Formula & Case & Functional & Remark & C_Q(¹⁷O) [MHz] \\
\hline
InGaZnO4 (amorphous, low density, 5.24 g/cm³) & O atom (bonded to 3 In and 1 Zn; 2.85 Å from the defect) at an O vacancy (charge 0; the missing O was bonded to 2 In and 2 Zn; nearest metals In at 1.5 Å, Zn at 2.3 Å, In at 2.3 Å, Zn at 3.3 Å and Ga at 3.4 Å) & LAK on r2SCAN geometries & such values missed their lab check; a learned potential made the glass & 2.33 \\